Computed values

formula	symmetry	system	method	remark	specific surface energy [J m⁻²]
sodium lithium lead antimonide (Na₂Li₂PbSb₂)	R3̄m, #166	(101̄1) facet, 8.4 Å thin film	MS2	doubtful: it includes the strain energy of another functional's geometry	0.5
copper arsenide (Cu₄As)	I4/m, #87	(100) facet, 8.7 Å thin film	DFT (PBEsol)	-	1.3
PdNiIn₂ intermetallic	Fm3̄m, #225	(110) facet, 9.0 Å thin film	DFT (r2SCAN)	-	0.9
CrMn₂Al intermetallic	P4/mmm, #123	(110) facet, 8.0 Å thin film	DFT (r2SCAN)	doubtful: it includes the strain energy of another functional's geometry	1.5
barium uranium telluride (BaUTe₄)	C2/m, #12	(110) facet, 11.1 Å thin film	DFT (PBEsol)	-	0.6
SrNi4P2	Cmmm	(110) surface, 14.9 Å film	WC	doubtful: it includes the strain energy of another functional's geometry	1.6
Ti₂Sn intermetallic	I4/mmm, #139	(001) facet, 18.0 Å thin film	hybrid DFT (HSE06)	doubtful: it includes the strain energy of another functional's geometry	2.7
Ba₄Sr₃Ca₂ intermetallic	C2/m, #12	(010) facet, 10.0 Å thin film	PET-OMAD-S (machine-learned potential)	-	0.3
niobium manganese phosphide (NbMn₄P₂)	P4₂/mnm, #136	(001) facet, 9.0 Å thin film	DFT (r2SCAN)	-	2.9
Hf₂CuZn₆ intermetallic	P3̄m1, #164	(101̄0) facet, 9.2 Å thin film	DFT (r2SCAN)	-	1.5
niobium vanadium carbide (NbV₂C)	Cmcm, #63	(010) facet, 8.8 Å thin film	hybrid DFT (HSE06)	doubtful: it includes the strain energy of another functional's geometry	3.2
HNiOCl	R3m	(010) surface, 9.7 Å film	HISS	doubtful: it includes the strain energy of another functional's geometry	0.3
scandium niobate (ScNbO₄)	C2/m, #12	(110) facet, 11.1 Å thin film	MS-B86bl	doubtful: it includes the strain energy of another functional's geometry	0.5
TiMo₄ intermetallic	R3̄m, #166	(0001) facet, 18.1 Å thin film	DFT (r2SCAN)	-	3.0
SrAu₅Ga intermetallic	I4̄m2, #119	(100) facet, 3.6 Å thin film	PET-OMat-S (machine-learned potential)	-	0.7
TaWN2	Cmc21	(110) surface, 8.1 Å film	BEEF-vdW	doubtful: it includes the strain energy of another functional's geometry	2.2
rubidium aluminum sulfide (RbAlS₂)	Ama2, #40	(110) facet, 5.2 Å thin film	HSE12+SOC	doubtful: it includes the strain energy of another functional's geometry	0.5
FeNi₂ intermetallic	P6̄2m, #189	(101̄0) facet, 17.6 Å thin film	hybrid DFT (HSE06)	doubtful: it includes the strain energy of another functional's geometry	2.0
(110)-oriented fluorite-type radium fluoride surface	-	9.0 Å thin film	r²SCAN+D4+SOC	-	0.5
strontium silver vanadium telluride (SrAgVTe₃)	P2₁/m, #11	(001) facet, 9.4 Å thin film	mBEEF	doubtful: it includes the strain energy of another functional's geometry	0.2
(311)-oriented L12 Rh₃Sc surface	-	7.0 Å thin film	hybrid DFT (HSE06)	doubtful: it includes the strain energy of another functional's geometry	2.3
zinc tantalate (ZnTa₂O₆)	Imm2, #44	(100) facet, 8.4 Å thin film	HISS	doubtful: it includes the strain energy of another functional's geometry	1.2
PbPo	Fm-3m	(001) surface, 13.1 Å film	DFT (r2SCAN)	-	0.2
magnesium gold gallium selenide (Mg₂AuGaSe₄)	I4̄2m, #121	(100) facet, 14.8 Å thin film	hybrid DFT (HSE06)	-	0.5
PrSF	P4/nmm	(100) surface, 5.8 Å film	DFT (PBEsol)	-	0.8
calcium platinum germanide (Ca₂Pt₂Ge)	Fdd2, #43	(100) facet, 4.9 Å thin film	r²SCAN+SOC	doubtful: it includes the strain energy of another functional's geometry	1.2
(010)-oriented Zn₃Hg₂S₂Te₃ surface	Imm2, #44	8.5 Å thin film	MS0	doubtful: it includes the strain energy of another functional's geometry	0.2
La₂RuPd intermetallic	Fm3̄m, #225	(110) facet, 12.6 Å thin film	hybrid DFT (HSE06)	doubtful: it includes the strain energy of another functional's geometry	0.9
TiCo₅Al₄ intermetallic	P4/mmm, #123	(101) facet, 5.6 Å thin film	DFT (r2SCAN)	doubtful	2.6
Sc₅Ru₄Ga intermetallic	P4/mmm, #123	(101) facet, 9.4 Å thin film	hybrid DFT (HSE06)	doubtful: it includes the strain energy of another functional's geometry	2.2
CaMg₂Ir intermetallic	Cmcm, #63	(010) facet, 10.2 Å thin film	DFT (PBEsol)	-	0.7
Ta2W	Cmcm	(110) surface, 9.4 Å film	hybrid DFT (HSE06)	doubtful: it includes the strain energy of another functional's geometry	3.4